ordered Hf0.25Zr0.25Ti0.5O2 in Imm2 by DFT-PBEsol -> mean nearest-neighbour (NN) distance of zirconium for a coordination number of 6 2.082 Å